Simulation summary

PBE gives the (11-20) surface of AlB2-type YSi₂ (8.1 Å thick layer) (remark: doubtful: it includes the strain energy of another functional's geometry) a surface energy σ of 0.6 J/m^2.
revTPSS gives the Br_{Te} defect in rock-salt SnTe (Fm-3m, No. 225) (substitution level 1/16) (remark: doubtful: it includes the strain energy of another functional's geometry) a ΔE_sub of 0.2 eV.
PBE predicts that the (11-20) surface of bismuth antimonide (BiSb) (R3m, No. 160) (11.2 Å thick layer) has an E_vac − E_CBM of 4.3 eV.
PBE gives Al₂NP (R3m, No. 160) an a of 3.481 Å and a unit cell dimension c of 17.48 Å.
r²SCAN predicts that the (100) surface of In2GaTe3 (Immm) (6.5 Å film) has a theoretical band-gap energy of 0.0 eV.
vdW-DF-cx gives TiGe₂O₆ (C222, No. 21) a V/N of 18 Å³/atom.
vdW-DF predicts that the (0 1 0) surface of silver bismuth sulfide (AgBiS) (Pnma, No. 62) (4.4 Å thick layer) (remark: doubtful: it includes the strain energy of another functional's geometry) has a surface energy σ of 0.3 J/m^2.
GFN1-xTB (tight binding) predicts that NbW2MoSe8 (Pmm2) has an average DOS within approximately ±0.4 eV of the Fermi level of 0.387 states/eV per atom.
LDA predicts that a 2D slab of NbWTe₂S₂ has a theoretical band-gap energy of 0.0 eV.
EAM (force field) gives the (0 0 1) surface of Mg-Ag compound MgAg₂ (Cmcm, No. 63) (7.1 Å thick layer) a surface energy σ of 0.7 J/m^2.
vdW-DF-cx predicts that the (0 0 1) surface of Pd-Ni compound PdNi₅ (P2/m, No. 10) (6.1 Å thick layer) has a theoretical band-gap energy of 0.0 eV.
RPBE+D3 gives the B_{Be} defect in beryllium bromide (BeBr₂) (Ibam, No. 72) (10% B doping) a total spin magnetic moment of the cell of 1 μB and a largest atomic spin magnetic moment of 0.139 μB.
HSE06@PBE predicts that the (100) surface of RbGaF4 (I-4m2) (11.1 Å film) has an ionization energy of 10.3 eV.
PBEsol gives the As_{Ge} defect (site 4 of 5) in Ge₅Sn₇ (Pmm2, No. 25) (20% As doping) an a of 4.362 Å, a unit cell dimension b of 4.542 Å, a unit cell dimension c of 18.08 Å, a mean dopant–neighbour distance over the 4 closest atoms of 2.601 Å and a change in cell volume per atom of 0.837 %.
r2SCAN+rVV10 gives the neutral v_{In} defect in In₄SbP₃ (P-43m, No. 215) (simulation box of 32 atoms) (remark: doubtful) a total spin magnetic moment of the cell of 0.483 μB and a largest atomic spin magnetic moment of 0.038 μB.
LDA predicts that the neutral v_{Au} defect in rubidium gold selenide (RbAuSe) (Cmcm, No. 63) (+1.5% biaxial strain in the (001) plane, 24-atom supercell) (remark: doubtful) has a total spin magnetic moment of the cell of 0.223 μB and a largest atomic spin magnetic moment of 0.042 μB.
optB88-vdW predicts that the (1 1 0) surface of Mo (11.0 Å thick layer) has an average DOS within approximately ±0.2 eV of the Fermi level of 0.842 states/eV per atom.
PBEsol gives the As_{Te} defect (next to 1 Bi and 2 Sb) in a sheet of Bi₂Sb₂SeTe₅ (10% As doping) a theoretical largest gap near EF of 0.638 eV and a theoretical energy gap between occupied and unoccupied states of 0.000 eV.
PBE0@PBE predicts that orthorhombic LaInO3 (Pnma) has a theoretical minimum vertical band gap of 4.756 eV.
rev-vdW-DF2 gives tungsten nitride (WN) (P6₃mc, No. 186) an average DOS within approximately ±0.4 eV of the Fermi level of 0.654 states/eV per atom.
GFN1-xTB (tight binding) gives the neutral W_{Nb} defect in niobium tungsten sulfide (NbWS₄) (Pmma, No. 51) (simulation box of 24 atoms) an average DOS within approximately ±0.4 eV of the Fermi level of 0.482 states/eV per atom.
PBEsol predicts that the (1 0 0) surface of D022 VAl₃ (7.5 Å thick layer) has an average DOS within approximately ±0.2 eV of the Fermi level of 0.672 states/eV per atom, a DOS spin polarization near EF of -3.83 % and a largest atomic spin magnetic moment of 0.802 μB.
PBEsol gives Ag substituting for Ca in CaZnF4 (Cmmm) (1 in 4) an a of 6.947 Å, a unit cell dimension b of 7.088 Å, a unit cell dimension c of 3.296 Å, a mean dopant–neighbour distance over the 6 closest atoms of 2.210 Å and a change in cell volume per atom of -0.540 %.
r2SCAN+D3(BJ) gives In₃PSb₂ (P3m1, No. 156) a formation energy per atom of -0.2 eV/atom.
vdW-DF gives the (1 0 0) surface of indium gallium arsenide (In₂GaAs₃) (I-4m2, No. 119) (8.4 Å thick layer) an ionization energy of 4.9 eV.
PET-MAD-S 1.6 (machine-learned potential) gives the (1 0 0) surface of B11 TiCu (10.9 Å thick layer) a surface energy σ of 2.3 J/m^2.
PBEsol gives the Se_{Cl} defect in YOCl (P4/nmm, No. 129) (-1.5% biaxial strain in the (001) plane, 1/8 doping) a ΔE_sub of 3.1 eV.
r²SCAN gives the Ag-Pt-Ga compound AgPtGa₈ (C222, No. 21) (remark: doubtful: the cell and its end members may not have kept one structure) an energy of mixing ΔE_mix (reference states: PtGa₄ and AgGa₄, both in space group Ccce) of 9.868 meV atom⁻¹.
r2SCAN+D3(BJ) predicts that a 2D slab of HfSSe (C2/m, No. 12) (thickness of 3 layers) has a ⟨dNN⟩ of 2.573 Å, a thickness d from the bottommost to the topmost atom of 15.36 Å and an average spacing between adjacent layers of 6.093 Å.
PBE predicts that lithium tantalum niobium oxide (Li₂TaNbO₆) (R3, No. 146) (remark: doubtful) has an electron effective mass m* of 1.41 m₀.
TPSS gives vanadium aluminum bismuth antimonide (V₃Al₃Bi₂Sb) (C2, No. 5) an average DOS within approximately ±0.4 eV of the Fermi level of 0.544 states/eV per atom, a DOS spin polarization near EF of 9.58 % and a largest atomic spin magnetic moment of 0.824 μB.
SevenNet-0 (machine-learned potential) predicts that the neutral v_{Ge} defect in lanthanum gold germanide (LaAuGe) (P6₃mc, No. 186) (24-atom supercell, referenced to the pure elements) has a defect formation energy of 1.5 eV.